DFT results

- Rb₂Pu₃VO₁₂ (C2/m): r2SCAN+U number of 4p electrons per rubidium atom in filled states 6.0, DOS-weighted average of E − E_VBM over occupied Rb 4p states -9.97 eV, number of 6d electrons per plutonium atom in filled states 1.5, DOS-weighted average of E − E_VBM over occupied Pu 6d states -3.80 eV, number of 5f electrons per plutonium atom in filled states 4.7, DOS-weighted average of E − E_VBM over occupied Pu 5f states -1.91 eV
- C₇H₅F₂NO₂ (P2₁2₁2₁): r2SCAN+rVV10 number of 2p electrons per carbon atom in filled states 2.6, DOS-weighted average of E − E_VBM over occupied C 2p states -4.91 eV, number of 1s electrons per hydrogen atom in filled states 0.6, DOS-weighted average of E − E_VBM over occupied H 1s states -6.37 eV, number of 2p electrons per oxygen atom in filled states 4.6, DOS-weighted average of E − E_VBM over occupied O 2p states -3.42 eV
- Nd₇O₅(SeO₃)₄Cl₃ (P1̄): r²SCAN number of 5d electrons per neodymium atom in filled states 1.2, DOS-weighted average of E − E_VBM over occupied Nd 5d states -2.21 eV, number of 4p electrons per selenium atom in filled states 2.1, DOS-weighted average of E − E_VBM over occupied Se 4p states -4.90 eV, number of 3p electrons per chlorine atom in filled states 5.6, DOS-weighted average of E − E_VBM over occupied Cl 3p states -1.33 eV
- Y₃MnGa₁₂ (P4/mmm): r²SCAN number of 4p electrons per gallium atom in filled states 2.0, centroid of the occupied Ga 4p PDOS (EF = 0) -3.56 eV
- La₂ScPd₉ (P4/mmm): r²SCAN number of 5d electrons per lanthanum atom in filled states 2.2, centroid of the occupied La 5d PDOS (EF = 0) -2.97 eV, number of 4f electrons per lanthanum atom in filled states 0.3, centroid of the occupied La 4f PDOS (EF = 0) -2.46 eV, number of 3d electrons per scandium atom in filled states 1.6, centroid of the occupied Sc 3d PDOS (EF = 0) -2.62 eV
- Sc₅RuIn₂ (Pbam): r²SCAN number of 5p electrons per indium atom in filled states 2.7, centroid of the occupied In 5p PDOS (EF = 0) -2.08 eV
- La₅AgZn₂ (Ibam): r²SCAN number of 5d electrons per lanthanum atom in filled states 2.4, centroid of the occupied La 5d PDOS (EF = 0) -1.16 eV, number of 4f electrons per lanthanum atom in filled states 0.1, centroid of the occupied La 4f PDOS (EF = 0) -0.84 eV, number of 4d electrons per silver atom in filled states 9.7, centroid of the occupied Ag 4d PDOS (EF = 0) -5.11 eV
- HfTaGa (Ima2): r²SCAN number of 4p electrons per gallium atom in filled states 2.5, centroid of the occupied Ga 4p PDOS (EF = 0) -2.93 eV